Crystal & System & Functional & Remark & E$_{vac}$ − E$_{VBM}$ [eV] \\
\hline
Bi1 Sb2 Sc1 Se6 & neutral Se vacancy (site 6 of 6) in a sheet, cell size N$_{atoms}$ = 20 & LDA & doubtful & 4.91 \\